Computed values

crystal, space group, case, theory, result
CsSbO₂(001) slab, C2/c, thickness t = 7.1 Å, HSE06@PBE, electron affinity 1.58 eV
Ti₃Zr₂HfN₆, Cm, -, DFT (PBEsol), density of states within about 0.4 eV of the Fermi level 0.374 states/eV per atom